Computed values

## HoCuSnCl6 (P3, no. 143)
r²SCAN results
formation energy from the elements: -1.6 eV/atom

## CaCuN (P42/mmc)
r²SCAN results
mass density: 4.27 g/cc
ΔE vs. competing phases: -68 meV/atom

## RbKCdSiS4 (I-4, no. 82), start: r²SCAN
G0W0@r2SCAN results
lowest direct E_g^QP (G0W0 from r2SCAN): 4.58 eV
energy difference between the lowest direct and fundamental quasiparticle gaps (G₀W₀, r²SCAN starting point): 0.11 eV

## LiBa5Au (P-6m2, no. 187)
r²SCAN results
mass density: 4.09 g/cc
cohesive energy: 2.44 eV/atom
DOS at the Fermi level: 0.64 per eV per atom

## BaIrSb (P213)
isotropic Eliashberg theory in PBEsol results
isotropic Eliashberg T_c: 0.0 K

## Ac2BeSnO6 (R-3)
r²SCAN results
calculated minimum direct energy gap: 4.53 eV

## LiZn2BO4 (Pmc21, no. 26)
r²SCAN results
formation energy from the elements: -2.1 eV/atom

## Ba2PtH4 (P-6m2, no. 187)
HSE06 with spin-orbit coupling results
HSE06 spin-splitting energy ΔE at the CBM: 6 meV
HSE06+SOC band gap: 0.76 eV
HSE06 VB-edge uniaxial spin fraction: 99 %
VBM spin splitting (HSE06): 43 meV
HSE06 valence-band-edge Rashba constant: 0.71 eV Å
offset of the smallest direct gap above the band gap from the HSE06 hybrid functional with spin-orbit interaction: 0.22 eV

## KSb3O5 (P21/c, no. 14)
r²SCAN results
remark: without LO-TO splitting
top zone-centre optical mode: 717 1/cm

## PaIO6 (R-3)
r²SCAN results
mass density: 6.21 g/cc
ΔE vs. competing phases: 2 meV/atom
cohesive energy: 4.87 eV/atom

## AlB2-type LuB2
phonons alone in PBEsol, at 300 K results
electron mean free path λ (300 K): 11.9 nm

## Cs2PoSe3 (Cm, no. 8)
r2SCAN+rVV10 results
ΔE vs. competing phases: 15 meV/atom